DFT results

formula; method; core-level shift (CLS) of N 1s [eV]; Si 2p CLS (right atom) [eV]
HO–Si–CH2–Si–NH2 surface dimer under +1% strain; VASP (PBE, half hole); 0.53; 1.03